r2SCAN predicts that SnCd4S2Te3 [I4mm] (on the lattice of SnGe4S2Te3) has an average DOS within approximately ±0.2 eV of the Fermi level of 0.186 states/eV per atom.